First-principles data

monoclinic zirconium oxide, Pt$_\text{Zr}$, net spin moment: 1 μB for charge -1, 0 μB for charge -2, metastable defect configuration for charge -1; HISS (remark: one charge is never the lowest (negative U); such barriers missed their lab check, and real ones can be far lower); electron capture barrier E$_{b}$ (classical, CCD, initial charge state q = -1) 1.01 eV; nonradiative electron capture barrier in the Marcus approximation, charge state -1 before capture 1.06 eV
corundum (aluminium oxide), Ta$_\text{Al}$, net magnetization 0 μB (q = +2), 1 μB (q = +1); DFT (r2SCAN) (remark: from an extrapolated curve; such barriers missed their lab check, and real ones can be far lower); electron capture barrier E$_{b}$ (classical, CCD, initial charge state q = +2) 1.17 eV